Compound & Space group & Case & Theory & Result \\
\hline
HRhSe2 & Pmn21 & on the lattice of HRhS2 & r²SCAN+D3(BJ) & lowest optical phonon at the zone centre (negative if imaginary) 74.19 cm⁻¹ \\
B$_{5}$N$_{4}$P & I$\bar{4}$, tetragonal & - & PET-MAD-S 1.6+D3(BJ) (machine-learned potential) & lowest optical phonon at the zone centre (negative if imaginary) 526.7 cm⁻¹; mean lattice thermal conductivity at 300 K 172.1 W/(m K); lattice thermal conductivity across the c axis at 300 K 171.4 W/(m K); lattice thermal conductivity along the c axis at 300 K 173.5 W/(m K); mean lattice thermal conductivity at 300 K with a single isotope of each element 195.4 W/(m K) \\